| formula | system | functional | remark | (2+/+) charge transition level below the CBM [eV] | (2+/+) charge transition level above the VBM [eV] |
|---|---|---|---|---|---|
| peroxide O-O dimer (self-trapped holes, defect charge +2) in amorphous In-Ga-O (3:1 In:Ga) | on atoms within a few angstroms of one oxygen site at the valence band top, originally bonded to gallium at 1.90 Å and indium at 2.13 and 2.18 Å | HISS | a learned potential made the glass; not checked against measurements, and a related check on crystals missed; a single hole may be bound too weakly; one site in one model; includes a lasting rearrangement of the glass | 1.16 | 2.07 |